DFT results

When In$_3$GaSe$_4$ in P3m1 (+1.5% uniaxial strain along [1-100], other dimensions held) is calculated with r2SCAN+D4, the calculated band gap E$_g$ is 0.62 eV.
When In3Al4P3As4 in R3m (+1.6% uniaxial strain along [0001]) is calculated with LDA, the calculated band gap E$_g$ is 0.59 eV.